First-principles data

Q: What does LDA give for CrRh3 (space group Pm-3m) (+2.4% uniaxial strain along [111])?
A: The computed band gap is 0.0 eV.

Task: estimate the evGW0@r²SCAN result for GeSi5 (space group C222) (+3% biaxial strain in the (001) plane).
Answer: computed band gap 0.6 eV

Q: What does HSE06+D3(BJ) give for C4H4TlI3N2 (space group P-1) (+1.5% uniaxial strain along [010])?
A: The computed band gap is 2.9 eV.

Q: What does HSE06 give for TaMnSe5 (space group #11) (ferromagnetic order)?
A: The computed band gap is 0.0 eV.